crystal, case, method, average Bader charge of Hf [e], average Bader charge of Zr [e], average Bader charge of O [e], average Bader charge of N [e]
antiferroelectric orthorhombic (Pbca) Hf0.5Zr0.5O2 doped with nitrogen at 3.12% of the anion sites and compensated by vacancies at 1.56% of the oxygen sites, "clamped to the polar phase's (001) plane at 0% biaxial strain, in its own lowest orientation, one quasi-random Hf16Zr16O61N2 cell", r²SCAN+rVV10, 2.71, 2.68, -1.36, -1.71